First-principles data

Compound & System & Theory & net atomic charge of hafnium from intrinsic atomic orbitals [e] & Intrinsic atomic orbital charge on the phenolate ligand [e] & IAO group charge averaged over the water ligands [e] & IAO partial charge of the OH ligand [e] & IAO partial charge of the most positively charged hydrogen atom [e] \\
\hline
aqueous [Hf(C6H5O)(OH)(H2O)6]²⁺ & dodecahedral, singlet, ligand bound by 1 phenolic O; ligand, in any protonation state: phenolate & ωB97M-V/SMD//B3LYP-D4 with no outer waters & 1.74 & -0.49 & 0.20 & -0.46 & 0.445 \\